* germanium dangling bond back-bonded to three germanium atoms near the interface of Al2O3 with Ge(001), 0.6 Å into the Ge from interface 2, the lower (001) face of Ge against Al2O3, total charge 0, reaction: Ge• + HCl → Ge-Cl + H: r²SCAN+rVV10 (remark: one path at one site in one model; not checked against measurements) E(separated products) − E(separated reactants) 1.60 eV
* unsaturated Ga bond with As_2O back-bonds near the interface of Al2O3 on cation-terminated In0.5Ga0.5As(001), 0.5 Å into the In0.5Ga0.5As from interface 2, the lower cation-terminated (001) face of In0.5Ga0.5As against Al2O3, total charge 0, reaction: Ga-H + HCl → Ga-Cl + H2: HISS (remark: one path at one site in one model; an end point may not be fully relaxed; not checked against measurements) E(separated products) − E(separated reactants) -0.90 eV
* a Ge dangling bond (backed by three Ge) near the interface of GeO2 on Ge(001), 1.5 Å into the Ge from interface 2, total charge 0, reaction: Ge• + HF → Ge-F + H: HSE06 hybrid DFT (remark: one path at one site in one model; not checked against measurements) E(separated products) − E(separated reactants) 1.40 eV